According to a collision-limit estimate on r2SCAN-D4//PBE0-D3(BJ), the gas-phase reaction Ge(NMe2)3(OiPr) → Ge(NMe2)3 + OiPr (remark: not checked against measurements) has an upper bound on log10(k∞/s⁻¹) at 200 °C of -17.6, an upper bound on log10(k∞/s⁻¹) at 300 °C of -11.0 and an upper bound on log10(k∞/s⁻¹) at 400 °C of -6.3.

At the PBE0-D3(BJ)//ωB97X-D3(BJ) level, the gas-phase dissociative electron attachment e⁻ + Mo(iPrCp)H → MoH + iPrCp⁻ (remark: not checked against measurements; a ground state's spin is unsure) shows a thermochemical onset at 0 K of 1.29 eV.

At the RPBE level, a single Ir adatom on Ir(111) with Pb in a quarter of its top layer (remark: not checked against measurements; the adatom is metastable, as it's lower once it enters or rearranges the surface; it may sink or react before it hops; the added element's arrangement is assumed) shows a barrier for replacement of a surface-layer atom by the adatom (exchange process) of 0.585 eV.

According to PBEsol ΔSCF on r2SCAN+rVV10 geometries, a surface O atom (bonded to Ga, and to Si of the adsorbate; 0.2 Å above the adsorbate-free surface's top heavy atom) beside reacted SiH4 (split into SiH3 (on O) and H (on Ga)) on clean a-InGaZnO$_{4}$ slab (areal coverage of 0.86 per square nanometer) (remark: its lab check passed, but had no case like this; one small patch, and a learned potential made the glass; other products may be lower) has an O 1s BE (vs. E$_{vac}$ of the adsorbate-free surface, one-point calibration to experiment) of 536.47 eV and an O 1s relative binding energy (substrate line set to zero) of 0.38 eV.

At the B2GP-PLYP-D3(BJ)//ωB97X-D3(BJ) level, the reaction Mo(C$_{6}$H$_{6}$)(CO)$_{2}$(g) + e⁻ → Mo(C$_{6}$H$_{6}$)(CO)⁻(g) + CO(g) (remark: not checked against measurements) shows a thermochemical onset at 0 K of 1.36 eV.

At the r2SCAN-D4/SMD//B3LYP-D4 level, HF$_{2}$⁻-induced splitting of GeH$_{2}$(OH)-SiH$_{3}$ (SiGe model cluster) at its Ge–Si bond under aqueous conditions (reactants plus 3 explicit H2O, etchant conc. 1 M, direct non-adduct route) (remark: this method missed its lab check; ωB97M-V's barriers for Ge and SiGe are far above those from measured etch rates) shows a ΔG‡(25 °C, largest rise from reactants or any earlier minimum) of 138.0 kJ/mol and a lg(k/s⁻¹) per bond from Eyring theory at 25 °C and c(etchant) = 1 mol/L of -11.4.

At the r2SCAN+rVV10 level, one H2O molecule in a-Si$_{4}$O$_{5}$N$_{2}$ (at rest in the lowest-energy site of one cell, centered 2.66 Å from the nearest atom of the pristine glass, shortest contact H–O 2.11 Å) (remark: a learned potential made the glass; for the intact gas, which may also react with the glass) shows a harmonic vibrational frequency of the guest's highest mode with the glass atoms frozen of 3810 cm^-1, a 2nd highest harmonic frequency of the guest (host atoms fixed) of 3690 cm^-1, a 3rd highest harmonic frequency of the guest (host atoms fixed) of 1590 cm^-1, a 4th highest guest harmonic frequency in the frozen-host approximation of 540 cm^-1, a 5th highest guest harmonic frequency in the frozen-host approximation of 460 cm^-1 and a 6th highest guest harmonic frequency in the frozen-host approximation of 320 cm^-1.

At the ωB97M-V/SMD//B3LYP-D4 with no outer waters level, [Ti(C$_{4}$H$_{4}$O$_{6}$)(OH)$_{2}$(H$_{2}$O)$_{2}$] in aqueous solution (distorted octahedral, singlet, ligand bound by 1 alcohol O and 1 carboxyl O, protonated at alcohol O and carboxyl O; ligand, in any protonation state: L-tartrate) shows a Wiberg bond order from Ti to the ligand's alcohol O of 0.90, a Wiberg bond order of the Ti–O(carboxyl) bond of 0.42, a lowest Ti–hydroxide bond order (Wiberg) of 0.98, a max. WBI(Ti–OH) of 0.99, a smallest WBI between Ti and a coordinated water molecule of 0.23 and a highest Wiberg bond index (WBI) between Ti and a coordinated water molecule of 0.31.

According to r²SCAN, an In atom (bonded to 5 O; 2.68 Å from the defect) at interstitial H (charge -1; as a hydroxyl; nearest metals In at 2.7 Å, In at 2.8 Å, In at 2.9 Å, In at 3.0 Å and In at 3.1 Å) in amorphous In$_{2}$O$_{3}$ (remark: such values missed their lab check, which had only other elements; a learned potential made the glass; it may ionize in a larger cell; metals trap two of the electrons, and in HSE06 such forms are almost never as stable as charge +1) has a ¹¹⁵In NMR quadrupolar coupling parameter C_Q of -273 MHz and a quadrupolar asymmetry of 0.35.

According to HSE06 on r2SCAN geometries, an In atom (bonded to 6 O; 3.77 Å from the defect) at interstitial H (charge -1; as H on metal; nearest metals Zn at 1.6 Å, Zn at 1.7 Å, Zn at 2.9 Å, Ga at 3.2 Å and In at 3.5 Å) in a-InGaZnO (In:Ga:Zn = 1:1:4) (remark: such values missed their lab check, which had only other elements; a learned potential made the glass; usually not the lowest form at this charge; includes a lasting rearrangement of the glass; the sign means little, as η is near 1) has a ¹¹⁵In NMR quadrupolar coupling parameter C_Q of 165 MHz.

According to r2SCAN+rVV10, a parallel MoS$_{2}$ bilayer at 50% of the in-plane displacement from AbA BcB to AbA CaC (anion sites in capitals, lowest plane first, at a biaxial strain of +4%) (remark: not checked against measurements) has an energy relative to AbA BcB stacking of 16.93 meV per unit cell and an interlayer spacing d (between the facing atomic planes) of 3.162 Å.

At the ωB97M-V//r2SCAN+rVV10 level, the reaction O-H* + HfCl4 → O-HfCl3* + HCl at a full inhibitor layer of trimethoxy(phenyl)silane (bound by SiPh(OMe)3 + H* → SiC8H11O2* + CH4O; 2.5 per nm²) on a-HfO$_{2}$ with a surface OH coverage of 6.7 per nm² (simulation cell cross-section 1.19 nm²) (remark: not checked against measurements; an unconfirmed saddle; one patch of a glass that a learned potential made; other bonds change too) shows a transition-state energy referenced to the reactants at infinite separation of 0.24 eV, an E$_{TS}$ − E$_{IS}$, with the adsorbed state as initial state (IS) of 1.41 eV and an inhibitor-induced shift in transition-state energy (inhibited minus uninhibited surface, each at its best site) of 1.85 eV.

According to DD-PBE0 on HSE06 geometries, a carbon vacancy neighboring a silicon vacancy in 3C-SiC (F-43m) (3C polytype, charge 0, spin 1, about C3v symmetry, nucleus: Si with 4 C at 1.88 to 1.89 Å, 4.65 Å from the atom with the most spin, mean of 3 alike) has a net spin within the atom's Voronoi cell of 0.004 electrons.

At the ωB97M-V/C-PCM//B3LYP-D4 level, Si–N bond cleavage in Si(NH$_{2}$)$_{2}$(OH)-N(SiH$_{3}$)$_{2}$ (silicon nitride cluster model) via acid hydrolysis with aqueous H$_{3}$O⁺ (extra explicit waters: 3, etchant: 1 M, mechanism: associative) (remark: this method missed its lab check; the change with temperature is unreliable; probably overstates the barrier, as another protonated group would leave first; ωB97M-V's Si-N barriers are far below those from measured etch rates) shows a lg(k/s⁻¹) per bond from Eyring theory at 80 °C and c(etchant) = 1 mol/L of 0.3 and a lg(k/s⁻¹) per bond from Eyring theory at 160 °C and c(etchant) = 1 mol/L of 2.2.

According to PBE0-D3(BJ)//ωB97X-D3(BJ), the gas-phase abstraction Ru(cymene)(tmm) + CH3 → Ru(cyclo[C(C(CH3)2)CHCHC(CH3)CHCH])(tmm) + CH4 (cymene: p-cymene, tmm: trimethylenemethane) (remark: the same calculation in ωB97M-V missed its lab check on activation energies) has an enthalpy of the doublet transition state relative to the separated reactants at 298 K of 17.7 kJ/mol.

At the rev-vdW-DF2 on r2SCAN+rVV10 geometries level, the reaction Si-N + H2O → Si-OH + H-N of one molecule with one Si-N bond in amorphous silicon nitride with excess silicon and 13 at.% incorporated H (SiN:H, simulated as Si$_{52}$N$_{56}$H$_{16}$) (averaged over 3 representative bonds) (remark: the same calculation in r2SCAN+rVV10 missed its lab check on reaction energies; the glass is a bond-switching model; many such bonds gave no path; at some sites the attacked bond doesn't fully break) shows a reaction energy relative to the gas-phase molecule and the pristine glass (negative = exothermic) of 0.58 eV.

At the rev-vdW-DF2 level, RuCp2 adsorbed on Ru(10-15) precovered with 1.8 (Cp) per nm² (cell cross-section 1.69 nm^2) (remark: this method missed its lab check on clean surfaces; an adsorbed state may be short-lived; it binds differently on the clean surface) shows a shift in adsorption energy vs. the clean surface (positive if weaker) of 1.33 eV.

At the ωB97M-V/SMD//B3LYP-D4 level, the aqueous cleavage of the Si-As bond of SiH2(OH)-AsH2 (a cluster model of arsenic-doped silicon) by F⁻ (3 further explicit waters, etchant at 1 mol/L, associative path) (remark: this method missed its lab check) shows a gas-phase electronic contribution to ΔG‡ at 25 °C of -109.3 kJ/mol, a continuum solvation contribution to the Gibbs energy of activation at 25 °C of 80.7 kJ/mol, a ΔZPVE term in ΔG‡ (25 °C) of 13.9 kJ/mol, a ΔH‡_thermal (25 °C, excl. ZPE) of -4.1 kJ/mol and a -TΔS term in the Gibbs free energy barrier at 25 °C of 61.9 kJ/mol.

At the PBE0-D3(BJ)//ωB97X-D3(BJ) level, electron-impact dissociative attachment of InHF gas forming InH and F⁻ (remark: not checked against measurements) shows a thermochemical onset at 0 K of 0.34 eV.

At the LDA level, polar orthorhombic (Pca21) HfO2 with In on 6.25% of the cation sites and compensating vacancies on 1.56% of the O sites ((111) film at +2% biaxial strain, one quasi-random Hf30In2O63 cell, single domain, axis 1 the long one and 3 along the polarization as counted from fluorite) (remark: not checked against measurements) shows a piezoelectric modulus d$_{33}$,f of a laterally clamped film along the surface normal of -0.14 pm/V.

According to PBEsol (partly with r2SCAN force constants) + T-matrix and Boltzmann transport, a lithium interstitial in Ge-I (defect charge +1, carrier-phonon scattering not included) (remark: the same calculation in r2SCAN missed its lab check on dopants that give free carriers; the host's gap nearly or wholly closes in this functional) has a lattice thermal conductivity at room temperature for a defect concentration of 1 × 10¹⁷ cm⁻³ of 49.9 W/m-K, a lattice thermal conductivity at room temperature for a defect concentration of 1 × 10¹⁸ cm⁻³ of 49.9 W/m-K, a lattice thermal conductivity at room temperature for a defect concentration of 1 × 10¹⁹ cm⁻³ of 49.3 W/m-K, a κ$_{latt}$(300 K) at a defect concentration of 1×10²⁰ cm⁻³ of 45.3 W/m-K and a k$_{L}$ (300 K, defect conc. 1e21 cm⁻³) of 33.0 W/m-K.

At the LDA level, tetragonal (P42/nmc) ZrO2 with La on 12.5% of the cation sites and compensating vacancies on 3.12% of the O sites, with the dopants clustered on neighbouring sites (fully relaxed Zr$_{28}$La$_{4}$O$_{62}$ supercell) (remark: not checked against measurements; the tetragonal cell is distorted, and is tetragonal only on average) shows a shortest pseudocubic lattice parameter of 5.099 Å, a middle pseudocubic lattice parameter of 5.110 Å and a largest of the three pseudocubic cell lengths of 5.150 Å.

According to transition-state theory on rev-vdW-DF2//r2SCAN+rVV10, Mo(CO)6 adsorbed on a full inhibitor layer of CF3COOH (bound by CF3COOH + OH* → C2O2F3* + H2O; 3.4 per nm²), less one molecule per cell, on amorphous SiO2 with 4.1 OH per nm² (1.45 nm² cell, gas at 10 Pa) (remark: not checked against measurements; one patch of a glass that a learned potential made; the slab has a lower form; with estimated vibrations) has a lg θ$_{eq}$ for molecular adsorption at 250 °C, with no reactions considered of -8.6.

According to LDA, La,F-codoped monoclinic ZrO$_{2}$ (P21/c) with La on 6.25% of cation sites and F on 3.12% of anion sites (fully relaxed Zr$_{30}$La$_{2}$O$_{62}$F$_{2}$ supercell, one special quasi-random structure) (remark: not checked against measurements) has an orientationally averaged ε$_{∞}$ of 5.20.

At the a collision-limit estimate on r2SCAN-D4//PBE0-D3(BJ) level, the gas-phase reaction TiF2Cl2 → TiFCl2 + F (remark: not checked against measurements) shows an upper bound on log10(k∞/s⁻¹) at 200 °C of -44.9, an upper bound on log10(k∞/s⁻¹) at 300 °C of -34.0 and an upper bound on log10(k∞/s⁻¹) at 400 °C of -26.4.

According to ωB97M-V//ωB97X-D3(BJ), the product adduct in the gas-phase ligand-exchange reaction of B(CH$_{3}$)$_{3}$ with BH$_{3}$ to give BH(CH$_{3}$)$_{2}$ and BH$_{2}$CH$_{3}$ (singlet state) (remark: not checked against measurements) has an enthalpy minus the summed enthalpies of the isolated reactants, all at 298 K of -118.8 kJ/mol.

According to HSE06 on r2SCAN geometries, a Zn atom (bonded to 4 O at 1.91 to 2.02 Å) in gallium zinc oxide (amorphous, 1 Ga per 1 Zn) (defect-free, melt-quenched sample 2) (remark: such values missed their lab check; a learned potential made the glass) has a QCC C_Q for Zn-67 of 21.1 MHz.

According to rev-vdW-DF2, the reaction RuH2(PF3)* → RuH(PF3)* + H* on Al-terminated RuAl(100) (remark: this method puts whole depositions too far uphill) has a reaction energy E$_{rxn}$, non-interacting separate adsorbates of 0.76 eV.

At the r²SCAN level, Cr on Al's site at the antiphase boundary on (111) in Al3Sc (Pm-3m) (with a shift of 1/2[1-10]) (remark: not checked against measurements) shows a ΔE$_{seg}$ (site adjacent to the fault plane, nearest position, negative = segregation favored) of 0.072 eV, a segregation energy at the lowest-energy site near the fault (negative = bound) of -0.412 eV and a Δγ per 1% of sites (dilute random solution estimate) of 0.0 mJ/m².

According to RPBE//rev-vdW-DF2, Cl adatom on Si-terminated tetragonal WSi$_{2}$(112) (remark: the same calculation in rev-vdW-DF2 missed its lab check on binding energies) has an adsorption free energy in the harmonic approximation at 200 °C and 10 Pa of -2.51 eV, an adsorption free energy in the harmonic approximation at 300 °C and 10 Pa of -2.31 eV and an adsorption free energy in the harmonic approximation at 400 °C and 10 Pa of -2.11 eV.

According to r²SCAN, an Ru atom dissolved interstitially in amorphous Si$_{2}$N$_{2}$O (most stable site in each amorphous cell, cell-averaged) (remark: not checked against measurements; a learned potential made the glass; the guest binds to a flaw of the glass in some cells) has a trap level E$_{t}$ − E$_{v}$ (2+/+) of 0.21 eV, a trap level E$_{t}$ − E$_{v}$ (+/0) of 0.88 eV and an acceptor ionization energy (0/−) of 1.79 eV.

According to PBE0-D3(BJ)//ωB97X-D3(BJ), gaseous CNMe (name: methyl isocyanide) (remark: not checked against measurements; the ion is at best metastable) has an anion VDE (anion is a weakly bound complex of fragments) of 4.08 eV.